Calculated properties

[ωB97M-V//PBE0-D3(BJ)] gas-phase reaction MoO2F2 + SiH4 → MoO2HF + SiH3F (remark: not checked against measurements): 298 K reaction enthalpy = 3.7 kJ/mol, Gibbs free energy of reaction at 298 K and 1 bar = -2 kJ/mol, Gibbs free energy of reaction at 500 K and 1 bar = -7 kJ/mol, Gibbs free energy of reaction at 700 K and 1 bar = -10 kJ/mol
[r2SCAN+rVV10] Si(100)-(2×1), with one H on each dimer atom, etch step (*Si)2(*SiH)SiH + HCl(g) → (*Si)2(*SiH)SiCl + H2(g) (HCl replacing H), 1.18 nm² cell: change in zero-point energy from the adsorbed state to the transition state = -0.03 eV, difference in zero-point vibrational energy between the transition state and the separated reactants = 0.00 eV, zero-point energy contribution to the adsorption energy prior to reaction = 0.03 eV, change in zero-point energy from the separated reactants to the separated products = -0.08 eV
[r2SCAN molecular dynamics] bare W(110), one impact of a neutral 25 eV F atom, incident along the normal, on a line that passes 0.87 Å from W at the top and 0.84 Å from W 2.1 Å below the top, slab at 0 K, depths below the host's highest atom, negative above it (remark: one trajectory, not a mean): slab kinetic energy at 21.4 fs = 4.64 eV, slab kinetic energy at 26.1 fs = 5.53 eV, slab kinetic energy at 34.9 fs = 5.88 eV, slab kinetic energy at 39.1 fs = 5.21 eV, slab kinetic energy at 43.3 fs = 4.49 eV, slab kinetic energy at 52.1 fs = 3.23 eV
[r2SCAN on r2SCAN+rVV10 geometries] 2-cation-layer free-standing (111) slab of cubic P-43m ZrO2, zero adsorbate coverage (remark: not checked against measurements; the film left that phase as it relaxed, and what it became depends on the search): surface excess energy per unit area relative to the parent crystal, averaged over both sides = 1.113 J/m², total energy relative to the bulk m-phase (P21/c) = 895.6 meV per cation, absolute value of the vacuum-level discontinuity across the film = 0.00 eV
[r2SCAN with semicore states] In-Ga-Zn oxide (amorphous, 10:1:1 metal atomic ratio), In atom (bonded to 5 O at 2.02 to 2.23 Å), quenched, defect-free, sample ID 1 (remark: such values missed their lab check, which had only other elements; a learned potential made the glass): ¹¹⁵In C_Q = 202 MHz
[PBEsol] the (31-44) twin boundary in hcp Ru (remark: not checked against measurements): interfacial work of separation = 4.93 J/m²
[r2SCAN ΔSCF on r2SCAN+rVV10 geometries] Mo(110)-(2×1)-O (θ = 1/2, 3-fold hollow sites), Cl atom (bonded to 3 Mo of the surface) of reacted TaCl5 (split into Cl4Ta (on Mo and O) and Cl (on Mo)), θ = 0.89 nm⁻² (remark: its lab check passed, but had no case like this; other products may be lower): Fermi-referenced Cl 2p3/2 XPS binding energy calibrated to a single measured peak = 198.88 eV
[PBE0-D3(BJ)] gaseous RhI3: distance from the central Rh to the ligand I atom = 2.460 Å, q(Rh) of the central atom, IAO = 0.32 e, central-atom Rh charge from Bader charge analysis = 0.25 e
[r2SCAN] In-Ga-Zn oxide (amorphous, 4:1:1 metal atomic ratio), O atom (bonded to 2 In and 1 Ga; to 2 In, 1 Ga and 1 Zn without the defect; 2.82 Å from the defect) at an O vacancy (charge +2; the missing O was bonded to 2 In, 1 Ga and 1 Zn; nearest metals Ga at 2.3 Å, In at 2.3 Å, In at 2.5 Å, Zn at 2.7 Å and In at 3.6 Å) (remark: not checked against measurements; a learned potential made the glass; includes a lasting rearrangement of the glass; without the cell's charged background, about 0.2 eV higher per unit of positive charge; with the core hole its sign may differ): initial-state O 1s core-level shift (CLS) from the mean O binding energy in the defect-free film = 0.22 eV, initial-state contribution to the O 1s binding energy shift, referenced to the same atom with no defect present = -0.05 eV
[r2SCAN] In-Ga-Zn oxide (amorphous, 2:1:1 metal atomic ratio), Zn atom (bonded to 4 O; 2.85 Å from the defect) at interstitial H (charge +1; as a hydroxyl; nearest metals Zn at 2.2 Å, Ga at 2.4 Å, Zn at 2.4 Å, In at 2.6 Å and In at 2.8 Å) (remark: such values missed their lab check; a learned potential made the glass): ⁶⁷Zn quadrupole coupling constant (C_Q) = -22.3 MHz, EFG tensor asymmetry = 0.82
[transition-state theory on optB88-vdW//r2SCAN+rVV10] non-crystalline Si3N4 with 4.3 surface NH2 and 4.3 surface NH per square nanometer, reaction AcOH → OAc* + H* (by O-H scission, opening one of the surface's Si-N bonds; AcOH = acetic acid), 10 Pa gas pressure, 1.16 nm² cell (remark: r2SCAN+rVV10 missed its lab check on sticking probabilities; its edge-sharing tetrahedra may be unusually reactive; one patch of a glass that a learned potential made; the product can fall back, so it assumes a further step that takes 1 s; the slab has a lower form; with estimated vibrations): log10(net TOF / s⁻¹) at 150 °C, without competing reactions = 1.0, log10(net TOF / s⁻¹) at 250 °C, without competing reactions = -1.8, log10(net TOF / s⁻¹) at 350 °C, without competing reactions = -3.8, log10(net TOF / s⁻¹) at 450 °C, without competing reactions = -5.2
[dielectric-dependent range-separated hybrid r2SCAN] Cr_W–H_ad complex in free-standing monolayer 2H-WS2 (remark: such values missed their lab check): (1+/0) defect level above the top of the valence band = 0.54 eV, (1+/0) defect level below the bottom of the conduction band = 2.39 eV, ε(+1/0) vs. vacuum = -5.89 eV, (0/1-) defect level above the top of the valence band = 2.12 eV, (0/1-) defect level below the bottom of the conduction band = 0.80 eV, ε(0/-1) vs. vacuum = -4.31 eV
[PBE0-D3(BJ)//ωB97X-D3(BJ)] gas-phase dissociative ionization e⁻ + AlHMe2 → AlHMe⁺ + CH3 + 2 e⁻ (remark: not checked against measurements): thermochemical reaction threshold ΔE(0 K) = 10.05 eV
[ωB97M-V//ωB97X-D3(BJ)] the gas-phase dissociation SiH2(NHMe2)⁺ → SiH2 + HNMe2⁺ (remark: not checked against measurements): dissociation energy (T = 0 K) = 2.78 eV
[ωB97M-V/C-PCM//B3LYP-D4] aqueous Si(CH3)(OH)2-NHSiH3 + HF + H3O⁺ reaction (Si–N cleavage, SiCN cluster model), 1 M pre-complexed etchant, +3 explicit H2O, associative route (remark: this method missed its lab check; the change with temperature is unreliable; ωB97M-V's Si-N barriers are far below those from measured etch rates): log10 of the reaction rate per bond in 1/s from the Eyring equation at 80 °C with the preassociated etchant complex at 1 M = 9.0
[r2SCAN] Σ29 (423)[11-2] symmetric tilt grain boundary in diamond-cubic Ge (remark: not checked against measurements; a lower structure may exist; the work of separation may be too high; may not be converged; may depend on the cell's size): interfacial work of separation = 1.76 J/m²
[r2SCAN] amorphous InGaZnO4, Zn atom (bonded to 5 O; 3.22 Å from the defect) at an O vacancy holding one H (charge +1; as H on metal; the missing O was bonded to 2 Ga and 1 Zn; nearest metals Ga at 1.8 Å, Zn at 2.0 Å, Ga at 2.8 Å, Zn at 3.2 Å and In at 3.3 Å) (remark: not checked against measurements; a learned potential made the glass; without the cell's charged background, about 0.2 eV higher per unit of positive charge; with the core hole its sign may differ): initial-state Zn 1s core-level shift (CLS) from the mean Zn binding energy in the defect-free film = -0.20 eV, initial-state contribution to the Zn 1s binding energy shift, referenced to the same atom with no defect present = -0.04 eV
[r2SCAN+SOC] Lu2CoGa8 (P4/mmm, no. 123), r2SCAN-optimized geometry: vF (Fermi-surface average) = 7.72 ×10⁵ m/s
[r2SCAN+rVV10] adsorbate-free (-111) face of monoclinic-phase HfO2, gain peak (mostly the antisymmetric deformation of CH3 bonded to N; the higher in wavenumber of 2 such) in the infrared difference spectrum (after less before, reacting groups only, field normal to the surface, 20 cm-1 line width) of the step SiMe3(NMe2) → SiMe3* + NMe2*, 1.3 nm² per periodic cell (remark: not checked against measurements; the product may have lower forms): per-cell gain in infrared absorption intensity, given as that of one equally tall line = 3.5 km/mol
[r2SCAN+rVV10] Zn-substituted polar orthorhombic HfO2 with Zn on 9.38% of cation sites and 4.69% of the O sites vacant to compensate it, cell and ions relaxed to zero stress, single Hf29Zn3O61 SQS cell: average Born effective charge of Zn = 2.45 e, average Born effective charge of Hf = 5.13 e, average Born effective charge of O = -2.56 e
[PBEsol] Ni (Fm-3m), vacancy of Ni (remark: the same calculation in RPBE missed its lab check): elastic dipole P, with Pij = P δij (positive for expansion of the host) = -5.4 eV
[HSE06 on r2SCAN+rVV10 geometries] Er-doped rocksalt GaN with 4.17% of the cation sites substituted, cell and ions relaxed to zero stress, single Ga46Er2N48 SQS cell (remark: not checked against measurements; 4f levels left out): ΔEv relative to wurtzite (anion alignment) = 0.27 eV, ΔCBM vs. wurtzite, anion alignment = -1.21 eV
[r2SCAN] In-Ga-Zn oxide (amorphous, 4:2:3 metal atomic ratio), O atom (bonded to 2 In and 1 Ga; 2.82 Å from the defect) at an O vacancy (charge 0; the missing O was bonded to 3 In; nearest metals In at 1.6 Å, In at 2.0 Å, In at 2.2 Å, Ga at 3.0 Å and Zn at 3.2 Å) (remark: such values missed their lab check; a learned potential made the glass): ¹⁷O quadrupole coupling constant (C_Q) = 5.79 MHz, EFG tensor asymmetry = 0.26
[ωB97X-D3(BJ)] gaseous HfF2(NMe2)2, name: bis(dimethylamido)difluorohafnium: q_Hirshfeld(Hf) = 0.82 e, q_Hirshfeld per F atom = -0.30 e, lowest Hirshfeld charge on a single dimethylamido ligand = -0.12 e, most positive Hirshfeld partial charge on a single N(CH3)2 ligand = -0.10 e